{"formula": "SnO2", "sg": "P6322", "experimental value": "SnO2 (tetragonal, P42/mnm): formation enthalpy = -580.7 kJ/mol (298 K)", "xc": "SevenNet-0 (machine-learned potential)", "E_f [eV/atom]": -1.31}
{"formula": "Na2VOsO6", "sg": "R-3", "xc": "PBE", "remark": "doubtful: it includes the strain energy of another functional's geometry", "E_f [eV/atom]": -1.72}
{"formula": "Ru3Co2Al5", "sg": "#12", "xc": "PBE", "E_f [eV/atom]": -0.64}
{"formula": "SnGeSe2", "sg": "R3m", "xc": "PET-OMAD-S (machine-learned potential)", "E_f [eV/atom]": -0.34}
{"formula": "BeCd3O4", "sg": "#8", "xc": "PBE", "E_f [eV/atom]": -1.27}
{"formula": "YAlPAs", "sg": "#25", "xc": "PET-OMat-S (machine-learned potential)", "E_f [eV/atom]": -0.69}
{"formula": "Pb2HfTiO6", "sg": "#99", "xc": "PBE", "E_f [eV/atom]": -2.46}
{"formula": "ZnV2O4", "sg": "#88", "xc": "PBE+U", "E_f [eV/atom]": -2.36}
{"formula": "Pb2InTaO6", "sg": "#87", "xc": "r²SCAN", "E_f [eV/atom]": -2.10}
{"formula": "MoTaS4", "sg": "#187", "xc": "PBE", "remark": "doubtful: it includes the strain energy of another functional's geometry", "E_f [eV/atom]": -1.10}
{"formula": "HfSe2", "sg": "#225", "xc": "PBE", "E_f [eV/atom]": -0.96}
{"formula": "ReNiSb", "sg": "#216", "xc": "PBEsol", "E_f [eV/atom]": 0.63}
{"formula": "PtSSe", "sg": "#5", "xc": "PET-OMat-S (machine-learned potential)", "remark": "doubtful: it includes the strain energy of another functional's geometry", "E_f [eV/atom]": -0.35}
{"formula": "Bi4Te2Se", "sg": "#166", "xc": "PBE", "remark": "doubtful: it includes the strain energy of another functional's geometry", "E_f [eV/atom]": -0.20}
{"formula": "HfZr4CN4", "sg": "#44", "xc": "optB88-vdW", "remark": "doubtful: it includes the strain energy of another functional's geometry", "E_f [eV/atom]": -1.83}
{"formula": "rock-salt NaF", "sg": "#225", "experimental value": "formation enthalpy = -573.6 kJ/mol (villiaumite, 298 K)", "xc": "PBE+D3(BJ)", "E_f [eV/atom]": -2.79}
{"formula": "K4BeP2", "sg": "#166", "xc": "PBEsol", "E_f [eV/atom]": -0.36}
{"formula": "TbTiFe11", "sg": "#44", "xc": "PBE", "E_f [eV/atom]": -0.07}
{"formula": "ZrNb2MoN4", "sg": "#164", "xc": "PBEsol", "E_f [eV/atom]": -1.12}
{"formula": "Ga6N5P", "sg": "#156", "xc": "LDA", "remark": "doubtful: it includes the strain energy of another functional's geometry", "E_f [eV/atom]": -0.60}
{"formula": "RbCuFeF6", "sg": "C2/c", "xc": "PBE+U", "E_f [eV/atom]": -2.52}
{"formula": "CsAgO", "sg": "#139", "case": "initial space group I-4m2", "xc": "PBEsol", "E_f [eV/atom]": -0.82}
{"formula": "Sr2ScNbO6", "sg": "P4/mmm", "xc": "RPBE", "remark": "doubtful: it includes the strain energy of another functional's geometry", "E_f [eV/atom]": -2.89}
{"formula": "LuScInN3", "sg": "#44", "xc": "PBE", "E_f [eV/atom]": -1.15}